Formula & Symmetry & Case & Method & Result \\
\hline
rhombohedral ordered In$_{0.5}$Ga$_{0.5}$S$_{0.5}$Se$_{0.5}$ & No. 160 & sheet, 4 layers & PBE+D3(BJ) & cleavage energy E$_{cl}$ 0.34 J/m² \\
TaNbMo3 & R3m & (11-20) surface, 6.8 Å film & GGA-PBE & workfunction 4.62 eV \\